Calculated properties

Compound & Theory & Remark & Result \\
\hline
H_Se in free-standing monolayer GaSe & rev-vdW-DF2 & not checked against measurements & formation energy when neutral (from H2 gas and solid Se) 2.83 eV \\
an adatom of H on free-standing monolayer 2H-WSe2 & r2SCAN+rVV10 & the same atoms are lower as another defect; not checked against measurements & formation energy when neutral (from H2 gas) 1.97 eV \\
Ni on Pd's site in free-standing monolayer PdS2 (pentagonal) & r2SCAN+rVV10 & not checked against measurements & formation energy when neutral (from fcc Ni and fcc Pd) 0.08 eV \\
O on S's site in free-standing monolayer MoS2 (2H) under 2% biaxial compression & r2SCAN+rVV10 & not checked against measurements & formation energy when neutral (from O2 gas and α-S) -1.62 eV \\
Zn on Sn's site in free-standing monolayer SnSe (puckered) & hybrid DFT (HSE06) & not checked against measurements & formation energy when neutral (from hcp Zn and α-Sn) -0.30 eV \\
Ti_ads on the Se surface of free-standing monolayer 2H-WSSe (Janus) & rev-vdW-DF2 & the same atoms are lower as another defect; not checked against measurements & formation energy when neutral (from hcp Ti) 3.71 eV \\
Al_Ga in free-standing monolayer GaTe & hybrid DFT (HSE06) & not checked against measurements & formation energy when neutral (from fcc Al and solid Ga) -0.13 eV \\
Cu substituting for Zr in free-standing monolayer 1T-ZrS$_2$ & hybrid DFT (HSE06) & not checked against measurements & formation energy when neutral (from fcc Cu and hcp Zr) 6.71 eV \\